Q: What does PBEsol on HSE06 geometries give for a vacant tin site in rutile tin dioxide (charge -3, spin 1/2, about C1 symmetry, nucleus: Sn with 6 O at 1.96 to 2.11 Å, 3.84 Å from the atom with the most spin) (remark: the isotropic part lacks core polarization)?
A: The isotropic ¹¹⁹Sn hyperfine coupling a is 37.6 MHz and the axial ¹¹⁹Sn hyperfine coupling b (A∥ = a + 2b) is -0.33 MHz.